Simulation summary

## alpha-triniobium octabromide, two-dimensional structure, 1L nanosheet
r2SCAN+D3(BJ) results
N(E) within ~0.2 eV of EF: 0.507 states/eV per atom

## Ir2CuAl4 [R-3m]
HISS+SOC results
N(E) within ~0.2 eV of EF: 0.168 states/eV per atom

## HfAu4Ga [Cmmm], (100) surface, 7.3 Å film
HSE12s results
N(E) within ~0.2 eV of EF: 0.418 states/eV per atom

## Au4BiPd5 [P4/mmm]
HISS results
N(E) within ~0.2 eV of EF: 0.234 states/eV per atom

## Fe7Mn [I4/mmm], (100) slab, thickness t = 5.9 Å
HSE06 hybrid DFT results
N(E) within ~0.2 eV of EF: 0.344 states/eV per atom
spin polarization around the Fermi energy: -55.54 %
largest single-site spin moment (m_max): 3.864 μ_B

## Ir5Al6 [Immm], (001) surface, 19.0 Å film
HSE06 hybrid DFT results
N(E) within ~0.2 eV of EF: 0.220 states/eV per atom

## Ge2Nb3 [P4/mbm], (100) slab, thickness t = 3.4 Å
r2SCAN meta-GGA results
N(E) within ~0.2 eV of EF: 0.949 states/eV per atom

## ScCoPtGa [F-43m], (110) surface, 8.7 Å film
DFT (PBEsol) results
N(E) within ~0.2 eV of EF: 0.560 states/eV per atom
spin polarization around the Fermi energy: 12.43 %
largest single-site spin moment (m_max): 0.686 μ_B

## Nb3W [R-3m], (0001) slab, thickness t = 3.7 Å
r2SCAN+SOC results
N(E) within ~0.2 eV of EF: 1.020 states/eV per atom

## Sc4RhPd2Ag [R-3m], (10-10) surface, 4.0 Å film
DFT (PBEsol) results
N(E) within ~0.2 eV of EF: 0.795 states/eV per atom

## GeTi2 [I4/mmm], (001) slab, thickness t = 7.1 Å
HISS results
N(E) within ~0.2 eV of EF: 0.759 states/eV per atom

## InLaRh [P-62m], (10-10) slab, thickness t = 13.1 Å
MS0 results
N(E) within ~0.2 eV of EF: 0.681 states/eV per atom

## Ni2Sb2Y [P4/nmm], (100) slab, thickness t = 8.7 Å
OFR2 results
N(E) within ~0.2 eV of EF: 0.586 states/eV per atom

## AgInSn3 [C2/m], (110) surface, 12.7 Å film
DFT-LDA results
N(E) within ~0.2 eV of EF: 0.405 states/eV per atom

## Fe2ZrSi2 [I4/mmm], (100) surface, 7.6 Å film
optB88-vdW results
N(E) within ~0.2 eV of EF: 0.863 states/eV per atom
spin polarization around the Fermi energy: -33.77 %
largest single-site spin moment (m_max): 1.540 μ_B

## AgCaSr [I4mm], (100) slab, thickness t = 9.5 Å
PBEsol+D3(BJ) results
N(E) within ~0.2 eV of EF: 0.811 states/eV per atom

## Sc6IrSb2 [P-62m]
HSE06 hybrid DFT results
N(E) within ~0.2 eV of EF: 0.820 states/eV per atom

## CaRh2Si2 [I4/mmm], (100) slab, thickness t = 4.0 Å
r2SCAN+SOC results
remark: doubtful
N(E) within ~0.2 eV of EF: 0.556 states/eV per atom

## MoRh4 [I4/m]
optB86b-vdW results
N(E) within ~0.2 eV of EF: 1.187 states/eV per atom

## Rh4Sc [I4/m], (110) slab, thickness t = 12.9 Å
DFT (PBEsol) results
N(E) within ~0.2 eV of EF: 1.304 states/eV per atom

## NTa2Zr [P4/nmm]
r2SCAN meta-GGA results
N(E) within ~0.2 eV of EF: 0.616 states/eV per atom

## Bi2OSc4 [I4/mmm], (100) slab, thickness t = 4.3 Å
r2SCAN meta-GGA results
N(E) within ~0.2 eV of EF: 1.182 states/eV per atom

## Nb5W3 [P4/mmm]
HSE06 hybrid DFT results
N(E) within ~0.2 eV of EF: 0.778 states/eV per atom

## Rh2Pd [I4/mmm], (100) surface, 4.0 Å film
HSE06 hybrid DFT results
remark: doubtful: the k-mesh, or the interpolation on it, may be too coarse
N(E) within ~0.2 eV of EF: 0.778 states/eV per atom